Simulation summary

At the GGA-PBEsol level, the band of the scissor of CH2 bonded to C and N (mixed with the antisymmetric deformation of CH3 bonded to C; the lower in wavenumber of 2 such; one mode per cell) at the reacting site before the step N-Hf(NH2)(NEtMe)2* + NH3 → N-Hf(NH2)2(NEtMe)* + HNEtMe (earlier: Hf(NEtMe)4 binds at N-H and loses NEtMe as HNEtMe, then NH3 replaces the grafted group's NEtMe with NH2, releasing HNEtMe) on β-Si3N4(0001) surface terminated with 6.0 NH2 and 6.0 NH per nm² (1.5 nm² supercell) (remark: not checked against measurements; rough, from few k-points) shows an infrared intensity (per cell, summed over both in-plane directions) of 2.1 km/mol.
According to r2SCAN+rVV10, the band of the C-H stretch of CH3 bonded to N (the 7th highest in wavenumber of 7 such; one mode per cell) at the reacting site after the step Ta(NMe2)5 → Ta(NMe2)4* + NMe2* on bare ruthenium (0001) substrate (1.0 nm² supercell) (remark: not checked against measurements; the product may have lower forms) has an infrared intensity (per cell, field normal to the surface) of 0.3 km/mol.
At the GGA-PBEsol level, the band of the Si-O stretch of O bonded to Hf and Si (mixed with the symmetric Hf-O stretch of O bonded to Hf and Si; motion of the slab's own bonds; the higher in wavenumber of 2 such; one mode per cell) at the reacting site before the step (O)2HfCl2* + H2O → (O)2HfCl(OH)* + HCl (earlier: HfCl4 binds at O-H and loses Cl as HCl, then the grafted group loses Cl as HCl to another O-H) on a-SiO2 (4.1 OH/nm²) (1.5 nm² supercell) (remark: not checked against measurements; one small patch, and a learned potential made the glass) shows an infrared intensity (per cell, field normal to the surface) of 380 km/mol.
At the r2SCAN+rVV10 level, the band of the in-plane vibration of H bonded to three Rh (the higher in wavenumber of 2 such; one mode per cell) at the reacting site before the step Br* + H* → HBr (earlier: HBr dissociates at a bond to H) on bare rhodium (111) substrate (1.0 nm² supercell) (remark: not checked against measurements) shows an infrared intensity (per cell, field normal to the surface) of 0.0 km/mol.
At the rev-vdW-DF2 level, the band of the antisymmetric Hf-Cl stretch of Cl bonded to Hf (one mode per cell) at the reacting site after the step S-H* + HfCl4 → S-HfCl3* + HCl on zinc-blende ZnS(110) with 1 ML of H2S (one per surface Zn), one-third dissociated into SH and H (1.2 nm² supercell) (remark: not checked against measurements; the product may have lower forms) shows an infrared intensity (per cell, field normal to the surface) of 4.4 km/mol.
According to r2SCAN+rVV10, the band of the antisymmetric Mo-N stretch of NH2 bonded to two Mo (one mode per cell) at the reacting site before the step NH2* → NH* + H* (earlier: NH2 is adsorbed alone) on bare molybdenum (110) substrate (1.1 nm² supercell) (remark: not checked against measurements) has an infrared intensity (per cell, field normal to the surface) of 0.0 km/mol.
At the rev-vdW-DF2 level, the band of the Al-O stretch of OH bonded to two Al and Ru (one mode per cell) at the reacting site after the step Ru(chd)(CO)3 → Ru(chd)(CO)2* + CO (chd = 1,3-cyclohexadiene) on OH-terminated α-Al2O3(0001) with 15.3 bridging OH nm⁻² (1.4 nm² supercell) (remark: not checked against measurements; the product may have lower forms; less sure, as it couples to atoms that were held) shows an infrared intensity (per cell, field normal to the surface) of 6.4 km/mol.
According to r2SCAN+rVV10, the band of the torsion of OH bonded to Hf (mixed with the bend of OH bonded to Hf; motion of the slab's own bonds; one mode per cell) at the reacting site after the step O-H* + O-Hf(OH)3* → (O)2Hf(OH)2* + H2O (earlier: HfCl4 binds at O-H and loses Cl as HCl, then H2O replaces the grafted group's Cl with OH, releasing HCl (three times)) on hydroxylated monoclinic HfO2(-111), with 2.3 terminal OH and 2.3 bridging OH per nm² (1.3 nm² cell) (remark: not checked against measurements; the product may have lower forms; less sure, as it couples to atoms that were held) has an infrared intensity (per cell, field normal to the surface) of 44 km/mol.
According to GGA-PBEsol, the band of the Hf-O stretch of O bonded to Hf and three La (mixed with the La-O stretch of O bonded to Hf and three La; Hf-O stretch of O bonded to Hf and two La; one mode per cell) at the reacting site after the step HfCl4 → HfCl3* + Cl* on bare hexagonal La2O3(0001) (1.2 nm² supercell) (remark: not checked against measurements; other bonds also changed, which the equation doesn't show; the product may have lower forms; rough, from few k-points) has an infrared intensity (per cell, summed over both in-plane directions) of 690 km/mol.
At the r2SCAN+rVV10 level, the band of the P-P stretch of PH2 bonded to P (one mode per cell) at the reacting site after the step PH3(g) + H* → PH2* + H2(g) (at a surface P atom; with one H on each dimer) on H-covered In0.5Ga0.5P(001)-2×2 (1.3 nm² cell) (remark: not checked against measurements; the product may have lower forms) shows an infrared intensity (per cell, field normal to the surface) of 0.1 km/mol.
According to rev-vdW-DF2, the band of the Hf-Cl stretch of Cl bonded to Hf (mixed with the motion of the slab's own bonds; one mode per cell) at the reacting site before the step O-HfCl3* + H2O → O-HfCl2(OH)* + HCl (earlier: HfCl4 binds at O-H and loses Cl as HCl) on a-InGaZnO4 (6.9 OH/nm²) (1.2 nm² supercell) (remark: not checked against measurements; one small patch, and a learned potential made the glass; other bonds also changed, which the equation doesn't show; less sure, as it couples to atoms that were held) has an infrared intensity (per cell, field normal to the surface) of 49 km/mol.
According to GGA-PBEsol, the band of the scissor of NH2 bonded to Ge (one mode per cell) at the reacting site after the step NH3(g) → NH2* + H* (at neighbouring atoms of two dimers in one row (bare Ge and bare Ge)) on bare silicon (001) surface with a 2×1 reconstruction (2.4 nm² supercell) (remark: not checked against measurements; the product may have lower forms; rough, from few k-points) has an infrared intensity (per cell, summed over both in-plane directions) of 1.9 km/mol.
At the r2SCAN+rVV10 level, the band of the antisymmetric C-H stretch of CH3 bonded to N (2 modes per cell) at the reacting site after the step SiMe3(NMe2) → SiMe3* + NMe2* on bare Ge(100), with buckled dimers (p(2×2)) (1.3 nm² cell) (remark: not checked against measurements; the product may have lower forms) shows an infrared intensity (per cell, field normal to the surface) of 8.3 km/mol.
At the GGA-PBEsol level, the band of the bend of CH bonded to two C and Ru (mixed with the bend of CH bonded to two C and Ir; the 3rd highest in wavenumber of 6 such; 3 modes per cell) at the reacting site after the step RuCp2 → Ru(C5H5)* + C5H5* on Ir(111) with 0.25 ML of O in fcc hollows, (2×2) (1.0 nm² supercell) (remark: not checked against measurements; the product may have lower forms) shows an infrared intensity (per cell, field normal to the surface) of 0.5 km/mol.
At the rev-vdW-DF2 level, the band of the O-H stretch of hydrogen-bonded OH bonded to three In (one mode per cell) at the reacting site after the step O-H* + HfCl4 → O-HfCl3* + HCl on hydroxylated bixbyite In2O3(111), with 3.4 bridging OH per nm² (1.8 nm² cell) (remark: not checked against measurements; noisy force constants; the product may have lower forms) shows an infrared intensity (per cell, field normal to the surface) of 160 km/mol.